{"compound": "Cu(W) Σ11 (113)/[1-10] symmetric tilt grain boundary, fcc Cu host with W at the boundary", "system": "on the most open Cu site of the GB, 1 solute/0.85 nm²", "method": "r²SCAN", "remark": "this method missed its lab check", "E_seg relative to a substitutional site in bulk Cu (negative if bound) [eV]": -0.19}
{"compound": "Co segregant at the coincidence interface between Cu(111) and β-Si3N4(0001)", "system": "most open Cu site, solute density 1/0.50 nm⁻², coincidence cell 9:1, twist 0°, ε(Si3N4) = -0.3%, -0.3%", "method": "r²SCAN", "remark": "not checked against measurements; an idealized interface, with no sites tried inside the Si3N4", "E_seg relative to a substitutional site in bulk Cu (negative if bound) [eV]": 0.11}
{"compound": "Au at the coincidence interface of Cu(111) with bcc Ta(110)", "system": "one impurity atom per 0.78 nm², near-coincidence match of 14:10 surface cells, in-plane rotation 10.2°, misfit accommodated by straining the tantalum 3.1% and -2.7%", "method": "r²SCAN", "remark": "not checked against measurements; an idealized interface, with no sites tried inside the Ta", "ΔE_seg for the most stable segregation site, bulk Cu substitutional reference (negative = attractive) [eV]": -0.38}
{"compound": "Pd at the Cu(111)/TaN(0001) coincidence interface with N-terminated WC-type TaN", "system": "area per solute 0.66 nm², supercell with 4:3 surface cells, rotation angle 30°, in-plane strains in TaN of -0.6% and -0.6%", "method": "r²SCAN", "remark": "not checked against measurements; an idealized interface, with no sites tried inside the TaN", "ΔE_seg for the most stable segregation site, bulk Cu substitutional reference (negative = attractive) [eV]": -0.02}
{"compound": "sulfur at the coincidence-lattice interface of copper (111) with the titanium-terminated (111) face of TiN", "system": "most open Cu site, solute density 1/0.66 nm⁻², coincidence cell 4:3, twist 30°, ε(TiN) = -2.4%, -2.4%", "method": "r²SCAN", "remark": "not checked against measurements; an idealized interface, with no sites tried inside the TiN", "E_seg relative to a substitutional site in bulk Cu (negative if bound) [eV]": -1.16}
{"compound": "Mn segregated to the coincidence interface between Cu(111) and Ti(0001)", "system": "lowest-energy interstice, 1 solute/0.66 nm², 4:3 surface cells, 30° twist, -0.6% and -0.6% strain in Ti", "method": "r²SCAN", "remark": "not checked against measurements; an idealized interface, with no sites tried inside the Ti", "E_seg relative to a substitutional site in bulk Cu (negative if bound) [eV]": 1.97}